Calculated properties

## half-Heusler TiNiSn
DFT-LDA results
C33: 263 GPa
C44: 74.0 GPa
C66: 74.0 GPa